Computed values

| compound | symmetry | functional | calculated least direct gap [eV] |
|---|---|---|---|
| Sn2Mo3O8 | P3m1 | DFT-HSE06 | 2.19 |